At the HSE06 level, Bi2Se3O10 (C2/c) (remark: doubtful: it includes the strain energy of another functional's geometry) shows a formation energy from the elements of -0.93 eV per atom.
At the rev-vdW-DF2 level, a 2D sheet of monoclinic Sn$_3$O$_4$ (tritin tetraoxide) (P2$_1$/c) (2 layers) shows an energy of cleavage of 0.32 J/m2.
According to PBEsol, monoclinic SrAgVTe$_3$ (P2$_1$/m) has a polycrystalline longitudinal sound velocity of 3.243 km s⁻¹, a transverse elastic wave velocity in the polycrystal of 1.747 km s⁻¹ and a θ$_D$ from the mean sound velocity of 195.9 K.
At the r2SCAN level, the (10-10) surface of Ca3STe2 (P63/mmc) (7.3 Å film) (remark: doubtful: the cells may differ in a second way, such as a distortion that only some of them made, so their differences needn't come from the stated change) shows an EA of 3.24 eV.